Simulation summary

[rev-vdW-DF2] Ru(CH₂CHCHCH₂)(CO)₃* + O* → Ru(CH₂CHCHCH)(CO)₃* + OH* on Ru(0001) (remark: a much lower path may exist): C-H bond length in the transition state (breaking bond) = 1.45 Å, TS H···O distance (bond formation) = 1.20 Å, imaginary frequency of the transition state (magnitude, rigid slab) = 1426 cm-1, net Bader charge of the adsorbate at the transition state = -1.54 e, ZPVE correction to the forward barrier height = -0.11 eV
[optB88-vdW//r²SCAN+rVV10] a-SiO₂ with an OH site density of 4.1 sites/nm², MoF6 adsorbed on a full inhibitor layer of acetylacetone (enol) (bound by Hacac → C5H7O2* + H*; 0.7 per nm²), 1.45 nm² cell (remark: not checked against measurements; one patch of a glass that a learned potential made; the slab has a lower form): molecular adsorption energy (negative if bound) = -0.85 eV
[PBEsol on rescaled r²SCAN geometries] Rh (Fm3̄m), interstitial O-O pair, 108-site supercell, 3.21 Å apart, sharing no host neighbours, each O beside 4 Rh (remark: not checked against measurements; the interaction reaches far, so further shells and periodic images may matter): binding energy (positive for attraction) = 0.294 eV
[optB88-vdW//rev-vdW-DF2] Mo(HCl)(NH)Cl* on the Mo/N-terminated β-Mo₂N(001) surface (remark: the same calculation in rev-vdW-DF2 missed its lab check; some starts fell apart, so it may be short-lived): formation energy relative to Mo(s), HCl(g), NH₃(g) and H₂(g) = -2.28 eV
[DFT (PBEsol)] W cluster with 4 atoms on Cu(100), unreacted with the surface (remark: the same calculation in r2SCAN+rVV10 missed its lab check): energy of the heaped or upright form less the flat-lying form = 1.54 eV
[DFT (PBEsol)] bare Si(001) slab with the (2×1) reconstruction, band of the twist of GeH2 bonded to Ge and Si (one mode per cell) at the reacting site after the step Ge2H6(g) → Ge2H5* + H* (at neighbouring atoms of two dimers in one row (bare Si and bare Si)), 2.4 nm² cell (remark: the product may have lower forms): harm. freq. = 585 cm-1
[scalar-relativistic MP2] isolated neutral Ni–Hf diatomic system, lowest electronic state found, relative to the separate atoms (remark: not checked against measurements; lacks spin-orbit coupling, which matters here; less sure, as one determinant describes the pair poorly; far from CCSD(T), as second order isn't enough): interaction energy ΔE_int at 1.5 Å = 3.750 eV, interaction energy ΔE_int at 2 Å = -5.276 eV
[r²SCAN-D4/SMD//B3LYP-D4] Sn–O bond scission in Sn(OH)₃-OSn(OH)₃, a molecular model of SnO₂, via acidic hydrolysis with H₃O⁺ in water, 1 further explicit water, etchant at 1 mol/L, hydrolysis (remark: this method missed its lab check; includes the metal's uptake of water; the metal may hold too few waters; with so few waters the separated reactants lie too high, so the etchant seems too reactive; forms with a further bridge, which can be much lower, were left out): reactant-complex free energy at 25 °C, referenced to the free reactants = -52.3 kJ/mol, Gibbs energy of activation Δ‡G from separated reactants (tin–oxygen bond cleavage, T = 25 °C) = -12.8 kJ/mol, product-complex free energy at 25 °C, referenced to the free reactants = -14.8 kJ/mol
[r²SCAN+rVV10//rev-vdW-DF2] solid Zr(C11H19NSi)Cl2 (C11H19NSi has SMILES CC(C)(C)[N-][Si](C)(C)c1ccc[cH-]1), molecular crystal, space group P-1, 2 formula units per primitive cell, hypothetical packing copied from the Ti analogue, an ordered model of a disordered crystal (remark: the same calculation in rev-vdW-DF2 missed its lab check on differences between like compounds): sublimation energy excluding zero-point and thermal contributions = 106.2 kJ/mol, Δ_subH at 298 K (approximated by static Δ_subE − 2RT) = 101.2 kJ/mol
[r²SCAN + transition-state theory with r²SCAN vibrations] CaSi2 (R-3m), 0.2 at.% excess Si (remark: this method missed its lab check on diffusion in compounds; a lower path may exist): local Arrhenius slope −k_B ∂ln D/∂(1/T) at 300 °C for net-transport, non-tracer D of Ca within the basal plane = 1.16 eV, log10 D of Ca (D in cm²/s, net transport, not tracer) at 100 °C, perpendicular to the c axis = -19.3, log10 D of Ca (D in cm²/s, net transport, not tracer) at 300 °C, perpendicular to the c axis = -14.0, log10 D of Ca (D in cm²/s, net transport, not tracer) at 400 °C, perpendicular to the c axis = -12.4, pre-exponential factor of the net-transport (non-tracer) diffusion coefficient of Ca in the basal plane = 0.0002 cm²/s, activation volume for Ca diffusion perpendicular to the c axis, net transport rather than tracer = -0.44 atomic volumes
[DFT (PBEsol)] ZrIr (Cmcm): lattice parameter along the a axis = 3.3939 Å, lattice parameter b = 19.533 Å, lattice parameter c = 4.3212 Å
[HSE06 on r²SCAN geometries] amorphous InGaZnO4 of low density (5.53 g/cm³), O atom (bonded to 2 Ga and 1 Zn; 2.72 Å from the defect) at interstitial H (charge -1; as H on metal; nearest metals Zn at 1.6 Å, Zn at 2.0 Å, Zn at 2.6 Å, Ga at 3.1 Å and Ga at 3.2 Å) (remark: such values missed their lab check; a learned potential made the glass; usually not the lowest form at this charge): C_Q(¹⁷O) = -5.37 MHz